Calculated properties

* Au4InSi (space group C2, no. 5): GGA-PBEsol mean distance between the silicon site and the 12 closest atoms 3.024 Å